- Ti2Rh6B (No. 225), (111) facet, 18.0 Å film: BLYP density of states N(E) averaged over approximately EF ± 0.2 eV 0.783 states/eV per atom
- BaIn2Ga (No. 38), (010) facet, 10.1 Å film: HSE06 (remark: doubtful: it includes the strain energy of another functional's geometry) surface energy γ 0.45 J m-2
- Ta3WS6Te2 (No. 1), neutral V(S) center (site 4 of 6), 24-atom cell, from the pure elements: MS-PBEl (remark: doubtful: it includes the strain energy of another functional's geometry) defect formation energy 2.90 eV
- Zr3TiAs4 (P3m1): HSE06 computed band gap 0.00 eV
- RbAu2PSe4 (No. 23), (100) facet, 12.8 Å film: PBEsol+D3(BJ) (remark: doubtful: it includes the strain energy of another functional's geometry) surface energy γ 0.55 J m-2
- Mg2Pb3S4Se (No. 166): PBEsol bulk modulus B 64 GPa
- Hf3Se2 (No. 139), free-standing 2D crystal, 1 layer: MS0 (remark: doubtful: the average over energy may be far from the value at the Fermi level itself, and can even change the other way) density of states N(E) averaged over approximately EF ± 0.2 eV 0.285 states/eV per atom
- CaTiIr2Ge (No. 119), neutral V(Ir) center, 25-atom cell: PBEsol density of states N(E) averaged over approximately EF ± 0.4 eV 0.722 states/eV per atom
- Ge3Si (R3m), In substituting for Ge (site 1 of 6), 1 in 24: LDA (remark: doubtful: it includes the strain energy of another functional's geometry) substitutional energy 0.75 eV
- silicon(IV) oxide (No. 12), Fe(Si) center (site 1 of 3), 1 in 12: r2SCAN (remark: doubtful) computed largest gap near EF 2.490 eV; vs experiment: undoped SiO2 (phase not stated): band gap = 9.0 eV (indirect)
- YSc4N5 (No. 166), O(N) center (site 1 of 3), 1 in 15: optB88-vdW computed gap between the highest occupied and lowest unoccupied levels 0.000 eV
- Sb2AsS2 (No. 12), Pd(S) center (3-fold site), 1 in 12: HSE06 (remark: doubtful: it includes the strain energy of another functional's geometry) substitutional energy 0.56 eV
- Y2I3 (No. 12), Zr(Y) center (9-fold site), 1 in 12: HSE06+D3(BJ) computed largest gap near EF 0.985 eV, computed gap between the highest occupied and lowest unoccupied levels 0.985 eV, total spin magnetic moment of the cell 1 Bohr magnetons, maximum local spin moment 0.846 Bohr magnetons
- Ba3ZrCr2O9 (No. 164), neutral Li(i) center, 30-atom cell: r2SCAN density of states N(E) averaged over approximately EF ± 0.4 eV 0.308 states/eV per atom, spin polarization around the Fermi energy 99.99 %, total spin magnetic moment of the cell 9 Bohr magnetons, maximum local spin moment 2.106 Bohr magnetons
- 1T-vanadium(IV) sulfide, C(S) center, 1 in 18: HSE06+D3(BJ) (remark: doubtful: it includes the strain energy of another functional's geometry) substitutional energy 4.16 eV
- GaAl2In2BP6 (Cm): HSE06 (remark: doubtful: the cell and its end members may not have kept one structure) E_mix (ref. GaAl4BP6 and GaIn4BP6, both Cm) -5.261 meV/atom